DFT-r2SCAN predicts that Hg2Zn5Te7 (mercury zinc telluride) (I-4m2, tetragonal) has an energy of formation of -0.4 eV/atom.
SevenNet-0+D3(BJ) (machine-learned potential) gives C10H10F6IN2P (C2/m, monoclinic) an energy of formation of -0.7 eV/atom.
DFT-HSE06 gives Ba2TiSnO6 (barium titanium tin oxide) (Pmm2, orthorhombic) an energy of formation of -2.7 eV/atom.
DFT-HSE06 predicts that NaAg3TiTe4 (sodium silver titanium telluride) (P-43m, cubic) (remark: doubtful: it includes the strain energy of another functional's geometry) has an energy of formation of -0.6 eV/atom.
DFT-r2SCAN predicts that Fe4Co5 intermetallic (I4/mmm, tetragonal) has an energy of formation of -0.2 eV/atom.
DFT-r2SCAN gives BaRu2SiP (I4mm, tetragonal) an energy of formation of -0.9 eV/atom.
DFT-PBEsol gives PtNi3 intermetallic (I4/mmm, tetragonal) an energy of formation of -0.1 eV/atom.
DFT-r2SCAN predicts that Cr3S4 (R-3) has an energy of formation of -0.6 eV/atom. In experiments on Cr3S4 (brezinaite, C2/m), the formation enthalpy is -599.2 kJ/mol, or -0.8872 eV/atom (298.15 K).
r²SCAN+rVV10 predicts that Ti5Ni6Al (Immm) has an energy of formation of -0.4 eV/atom.
DFT-PBEsol gives UCo4Pb intermetallic (F-43m, cubic) an energy of formation of 0.1 eV/atom.
RPA@PBEsol gives Nb2CrMn intermetallic (Fm-3m, cubic) (remark: doubtful: it includes the strain energy of another functional's geometry) an energy of formation of -0.1 eV/atom.
MS2 predicts that Ag4SiGeS6 (P1, triclinic) (remark: doubtful: it includes the strain energy of another functional's geometry) has an energy of formation of -0.3 eV/atom.